Calculated properties

Q: What does r2SCAN+SOC give for the (100) surface of AlSnS2 [I4/mcm] (7.8 Å film)?
A: The electron work function is 3.78 eV.

Q: What does r2SCAN+SOC give for HfGe(001) surface [Fm3̄m, cubic] (5.4 Å thick film) (remark: doubtful)?
A: The electron work function is 4.51 eV.

Q: What does DFT (r2SCAN) give for Zr₃NbGa₂C₂(112̄0) surface [P3m1, trigonal] (4.9 Å thick film)?
A: The electron work function is 3.44 eV.

Q: What does DFT (r2SCAN) give for MgPdF₄(010) surface [Cmmm, orthorhombic] (10.0 Å thick film)?
A: The electron work function is 6.31 eV.

Task: estimate the vdW-DF3-opt1 result for Ti₄TaRu(010) surface [C2/m, monoclinic] (8.9 Å thick film).
Answer: electron work function 4.57 eV

Q: What does HISS give for Sr₂Cu(010) surface [Pnma, orthorhombic] (8.6 Å thick film)?
A: The electron work function is 2.71 eV.

Q: What does hybrid DFT (HSE06) give for a (110) surface slab of Ta₃MnRu₂ (roughly 9 angstroms thick)?
A: The electron work function is 4.76 eV.

Q: What does DFT (r2SCAN) give for the (100) surface of Ga2Sn2Bi [P4/mbm] (8.5 Å film)?
A: The electron work function is 4.25 eV.

Q: What does OFR2 give for Au₂AgIn₂(100) surface [Pmmn, orthorhombic] (9.2 Å thick film)?
A: The electron work function is 4.47 eV.

Q: What does r2SCAN+rVV10 give for Y₂NiGe(010) surface [P2₁/m, monoclinic] (8.2 Å thick film)?
A: The electron work function is 3.32 eV.

Task: estimate the r2SCAN+D3(BJ)-ATM result for Ti₂Rh(001) surface [I4/mmm, tetragonal] (14.5 Å thick film).
Answer: electron work function 4.19 eV

Q: What does DFT (PBEsol) give for the (100) surface of CoNi2Cu [I4/mmm] (5.2 Å film)?
A: The electron work function is 4.93 eV.

Task: estimate the r2SCAN+D3(BJ)-ATM result for Ta₄Ru₃Al(110) surface [P4/mmm, tetragonal] (10.6 Å thick film).
Answer: electron work function 4.49 eV

Task: estimate the DFT-LDA result for the (001) surface of MoAl2 [Cmcm] (5.5 Å film).
Answer: electron work function 4.55 eV

Q: What does hybrid DFT (HSE06) give for MgAg₃(0001) surface [P6₃/mmc, hexagonal] (4.7 Å thick film) (remark: doubtful)?
A: The electron work function is 4.01 eV.

Task: estimate the DFT (PBEsol) result for NbRh₂Al₃(110) surface [P4/mmm, tetragonal] (8.3 Å thick film).
Answer: electron work function 4.59 eV

Task: estimate the OFR2 result for the (001) facet of tellurium (Te) [Pm3̄m, cubic] (9.5 Å thick film) (remark: doubtful).
Answer: electron work function 4.37 eV
When Te (P3121) is measured, the work function is 5 eV (photoelectric).

Q: What does DFT (r2SCAN) give for Fe₃CoPt₄(110) surface [P4/mmm, tetragonal] (3.8 Å thick film)?
A: The electron work function is 4.96 eV.

Q: What does DFT (r2SCAN) give for CrCoPt₂(100) surface [I4/mmm, tetragonal] (3.7 Å thick film) (remark: not the ground state)?
A: The electron work function is 4.84 eV.

Task: estimate the hybrid DFT (HSE06) result for the (100) surface of NiCu2Si [I-4m2] (9.0 Å film).
Answer: electron work function 4.52 eV

Q: What does DFT (PBEsol) give for the (100) surface of Hf2Zn2Ga [Cmmm] (10.5 Å film)?
A: The electron work function is 4.51 eV.

Q: What does HSE06+D3(BJ) give for a sheet of HfNbSnS6 [P312] (1 layer) (remark: doubtful: the k-mesh, or the interpolation on it, may be too coarse)?
A: The electron work function is 5.77 eV.

Q: What does DFT (r2SCAN) give for a (110) surface slab of BaSrIn (~14 Å thick, outermost Ba replaced by La)?
A: The electron work function is 2.99 eV.

Task: estimate the DFT (PBEsol) result for a (001) surface slab of TiNiCu₂ (film thickness ca. 10 Å, Miller indices {001} in the underlying tetragonal lattice, Co substitution at the outermost Cu positions).
Answer: electron work function 4.43 eV

Q: What does hybrid DFT (HSE06) give for orthorhombic YPdAl(001) surface (7.7 Å thick film)?
A: The electron work function is 3.22 eV.

Q: What does vdW-DF2 give for Hf₄CN₃(112̄0) surface [P3̄m1, trigonal] (7.9 Å thick film)?
A: The electron work function is 4.27 eV.

Task: estimate the hybrid DFT (HSE06) result for Ta₂AuAl(110) surface [P4/mmm, tetragonal] (6.0 Å thick film).
Answer: electron work function 3.97 eV

Task: estimate the hybrid DFT (HSE06) result for the (10-10) surface of Ti3Ir2Zn3 [P-62m] (18.1 Å film).
Answer: electron work function 4.06 eV

Task: estimate the r2SCAN+rVV10+SOC result for the (100) surface of LaCuAuGe2 [I-4m2] (8.5 Å film).
Answer: electron work function 4.01 eV

Task: estimate the DFT (PBEsol) result for MnRhNiGa(110) surface [F4̄3m, cubic] (4.2 Å thick film).
Answer: electron work function 4.66 eV

Task: estimate the DFT (r2SCAN) result for Mg₃IrCu(100) surface [Cmcm, orthorhombic] (4.4 Å thick film).
Answer: electron work function 3.45 eV

Q: What does SOGGA give for the (10-10) surface of Ti2Ni3Cu3 [R32] (3.9 Å film)?
A: The electron work function is 4.03 eV.